formula  case  method  remark  result
amorphous phase of In-Ga-Zn-O with 1:4:1 cation stoichiometry  O atom (bonded to 2 In and 2 Ga at 2.00 to 2.21 Å), melt-quench model no. 1, without defects  LAK on r2SCAN geometries  such values missed their lab check; a learned potential made the glass; the sign means little, as η is near 1  ¹⁷O QCC (C_Q) -1.35 MHz
hydroxylated anatase TiO$_2$(001) with 4.7 terminal OH/nm²  reaction O-H* + InMe3 → O-InMe2* + CH4 (first ligand exchange), 1.28 nm² supercell  r2SCAN+rVV10  not checked against measurements  E$_{ads}$ before reaction (negative = bound) -0.98 eV; reaction energy ΔE, separated reactants → separated products, at the most favorable site found -2.40 eV